Calculated properties

Crystal & Symmetry & Functional & Remark & Result \\
\hline
Pt3Pd3GeSi2 & P-62m & PET-OMAD-S (machine-learned potential) & without LO-TO splitting & highest Γ-point phonon frequency 382 1/cm \\
In4Al2PAs5 & P3m1 & TASK & - & hole effective mass (harmonic mean over directions) 0.234 m₀ \\